First-principles data

Na2RuVO6 in P1, No. 1
functional: r2SCAN+U
largest atomic moment: 1.20 μB
magnetisation: 0.00 T
lead of parallel spins over the best other order: -92 meV per magnetic atom

KGeF3 in R-3m, No. 166
functional: r2SCAN+rVV10
energy of formation: -2.62 eV per atom